According to PBEsol+SOC, trigonal Ru$_{6}$PtNi$_{2}$ (P-3m1) has a density of states within about 0.2 eV of the Fermi level of 1.272 states/eV per atom. According to r2SCAN, MoFePb2O6 (Fm-3m) has a density of states within about 0.2 eV of the Fermi level of 0.191 states/eV per atom, a spin polarisation near the Fermi level of -100 % and a largest spin moment on one atom of 3.937 μB. At the HISS level, tetragonal Nb$_{5}$S$_{2}$ (I4/mmm) shows a density of states within about 0.2 eV of the Fermi level of 0.513 states/eV per atom. According to BEEF-vdW, tetragonal Fe$_{4}$Co$_{3}$Mn (I4/mmm) has a density of states within about 0.2 eV of the Fermi level of 0.798 states/eV per atom, a spin polarisation near the Fermi level of 28.20 % and a largest spin moment on one atom of 2.603 μB. At the BEEF-vdW level, hexagonal SiTe$_{2}$ (P6$_{3}$/mmc) (remark: doubtful) shows a density of states within about 0.2 eV of the Fermi level of 0.617 states/eV per atom. At the rev-vdW-DF2 level, WTa2S2Te4 (P3m1) shows a density of states within about 0.2 eV of the Fermi level of 0.979 states/eV per atom. At the r2SCAN level, rhombohedral Sc$_{4}$NiPt$_{2}$Au (R-3m) shows a density of states within about 0.2 eV of the Fermi level of 0.592 states/eV per atom. At the SCAN+rVV10 level, tetragonal Y$_{4}$Au$_{3}$Zn (P4/mmm) ((001)-plane biaxial strain: -3%) shows a density of states within about 0.2 eV of the Fermi level of 0.541 states/eV per atom.